TlGeN2 (space group P6_3/mmc, No. 194), pressure: 1.5 GPa by PBEsol -> atomic volume 16 Å³/atom